We ran MACE-MPA-0 (machine-learned potential) on As2 Na2 Th1 (P-3m1, #164) and found that its E_f is -0.82 eV atom⁻¹.

We ran r2SCAN+SOC on Sb2 Sc6 W1 (P-62m, #189) and found that its calculated VBM–CBM gap is 0.00 eV.

When Ba2Hf3O8 (C2/m) is calculated with SevenNet-0 (machine-learned potential) (remark: without LO-TO splitting), the highest optical phonon frequency at Γ is 627 1/cm.

When the (0001) Nb2 W5 surface (R-3m, #166) (slab thickness = 12.9 Å) is calculated with MGGAC, the density of states N(E) averaged over approximately E_F ± 0.2 eV is 0.615 states/eV per atom.

When V substituting for Mo in gamma-MoC (P-6m2) (1 in 18) is calculated with SOGGA, the density of states N(E) averaged over approximately E_F ± 0.4 eV is 0.270 states/eV per atom.

When the (110) Au4 Mn1 Y1 surface (P4/mmm, #123) (slab thickness = 7.5 Å) is calculated with hybrid DFT (HSE06), the total magnetic moment per atom is 0.80 μB per atom.

We ran LDA+U on the (010) Ca2 O4 V1 surface (Pbam, #55) (slab thickness = 9.2 Å) and found that its maximum local spin moment is 1.023 μB.

When a film, in (110) orientation, of Au1 Mg1 Sr2 (thickness t ≈ 8 Å (ordered-cell indices)) is calculated with hybrid DFT (HSE06), the work function φ is 2.55 eV.

When the (110) Pd3 Se1 surface (I-4, #82) (slab thickness = 14.3 Å) is calculated with TM, the work function φ is 4.57 eV.

When phosphorus on the sulfur site (next to 1 Cu and 3 In) in CuInS2 (copper indium sulfide) (R3m, #160) (1 out of 14) is calculated with N12, the calculated energy gap between occupied and unoccupied states is 0.000 eV.

We ran DFT-PBEsol on BePb3S4 (P-43m) and found that its density of states N(E) averaged over approximately E_F ± 0.4 eV is 0.161 states/eV per atom.

When C1 N1 Nb2 (P3m1, #156) is calculated with DFT-PBEsol, the V/N is 11.0 Å^3/atom.

When the (001) Sn1 Ti2 surface (I4/mmm, #139) (slab thickness = 9.0 Å) is calculated with BEEF-vdW, the density of states N(E) averaged over approximately E_F ± 0.2 eV is 2.388 states/eV per atom.

When the (10-11) Co4 Fe1 surface (P-3m1, #164) (slab thickness = 8.5 Å) is calculated with hybrid DFT (HSE06), the total magnetic moment per atom is 2.09 μB per atom.

We ran hybrid DFT (HSE06) on Ca1 Ga2 Pd1 Pt1 (P4/nmm, #129) and found that its density of states N(E) averaged over approximately E_F ± 0.4 eV is 0.386 states/eV per atom.

We ran PET-OMAD-S (machine-learned potential) on Ba1 In1 Sn1 Zn2 (P4/nmm, #129) (remark: without LO-TO splitting) and found that its highest optical phonon frequency at Γ is 174 1/cm.

We ran DFT (r2SCAN) on Be1 Cd4 Se5 (I-4, #82) and found that its electron effective mass is 0.13 m₀.

When Sb substituting for Ge in Ti3Ge (Pm-3n) (1 in 8) is calculated with PET-OMAD-S (machine-learned potential), the substitutional energy is 0.25 eV.

When the (10-10) Al6 Co1 Ga2 surface (P-62m, #189) (slab thickness = 5.9 Å) is calculated with DFT-PBEsol, the surface energy γ is 1.07 J m-2.

When Cd5 S4 Te2 Zn1 (P3m1, #156) is calculated with r2SCAN+rVV10, the calculated energy gap between occupied and unoccupied states is 0.192 eV.

We ran hybrid DFT (HSE06) on the (010) Ba1 Br1 H1 O1 surface (Pnma, #62) (slab thickness = 6.5 Å) and found that its conduction band minimum below the vacuum level is 1.34 eV.

We ran DFT-PBEsol on Ba4SbBr5 (C2/m) and found that its V/N is 38.9 Å^3/atom.

When niobium on the hafnium site in Ba3 Hf2 O9 Zr1 (P-3m1, #164) (1 out of 6) is calculated with PET-OMat-S (machine-learned potential), the substitutional energy is 2.80 eV.

When F3 Pb1 (Fm-3m, #225) is calculated with PET-MAD-S 1.6 (machine-learned potential), the V/N is 23.1 Å^3/atom.